First-principles data

We ran BEEF-vdW on Sr3Ga2As4 (C2/m) (+1% uniaxial strain along [010], other dimensions held) and found that its density of states within about 0.2 eV of the Fermi energy is 0.081 states/eV per atom.
We ran DFT (r2SCAN) on Y<sub>4</sub>NO<sub>3</sub> (Pm-3m) and found that its cell volume per atom is 14.0 Å3/atom.
We ran DFT-PBEsol on Ca<sub>2</sub>UCdO<sub>6</sub> (Fm-3m) and found that its cell volume per atom is 15.0 Å3/atom.
We ran hybrid DFT (HSE06) on AuInGeSe<sub>2</sub>S<sub>2</sub> (C2) (+1.6% uniaxial strain parallel to [100]) and found that its computed energy gap is 1.74 eV.
We ran DFT (r2SCAN) on Ti<sub>4</sub>Si<sub>3</sub>Ge (P2/m) (+4.5% uniaxial strain parallel to [100]) (remark: doubtful) and found that its total energy per atom referenced to zero strain is 9.783 meV atom⁻¹.
We ran hybrid DFT (HSE06) on Cu2CdGeS2Se2 (C2) and found that its E<sub>f</sub> is -0.50 eV atom⁻¹.
When WNi7 (Fm-3m) (+2.4% uniaxial strain along [111]) is calculated with DFT (LDA), the density of states within about 0.2 eV of the Fermi energy is 1.158 states/eV per atom.
When W<sub>5</sub>Te<sub>8</sub> (C2/m) is calculated with AM05, the E<sub>f</sub> is 0.18 eV atom⁻¹.
We ran DFT-PBEsol on MgGa<sub>2</sub>SSe<sub>3</sub> (P1) and found that its effective mass of electrons is 0.19 mₑ.
We ran MACE-MPA-0 (machine-learned potential) on PtCo<sub>4</sub>Ni (P3m1) and found that its cell volume per atom is 12.1 Å3/atom.
When CaTiIrAl (P4/nmm) ((110) in-plane biaxial strain of -1.5%) is calculated with PET-OMat-S (machine-learned potential), the total energy per atom referenced to zero strain is 3.756 meV atom⁻¹ and the direction-averaged in-plane stress σ<sub>ip</sub> (positive for tension) is -2.294 GPa.
We ran hybrid DFT (HSE06) on ScHfAu<sub>4</sub>Si<sub>2</sub> (Amm2) ((001) in-plane biaxial strain of -0.8%) and found that its computed energy gap is 0.00 eV.
We ran DFT (r2SCAN) on Ag6AsPO8 (R3) (-1.5% biaxial strain in the (10-10) plane) (remark: doubtful) and found that its reciprocal of the direction-averaged inverse hole effective mass is 2.025 mₑ.
We ran DFT (LDA) on Mn<sub>3</sub>PtNi<sub>2</sub> (Pmma) and found that its density of states within about 0.4 eV of the Fermi energy is 1.007 states/eV per atom, its electron spin polarization in an energy window around E<sub>F</sub> is -11.48 % and its largest local spin magnetic moment μ<sub>spin</sub> is 3.389 μB.
When WTiPt<sub>2</sub> (Cmmm) is calculated with SevenNet-l3i5 (machine-learned potential), the E<sub>f</sub> is -0.59 eV atom⁻¹.
When SrPd2SnP (I4mm) (+2.4% biaxial strain in the (001) plane) is calculated with PBEsol+DMFT, the largest long-lived d-shell local moment in the paramagnetic state is 0.016 μB, the maximum short-time (τ = 0) d-shell moment is 0.673 μB and the quasiparticle mass renormalization is 1.011.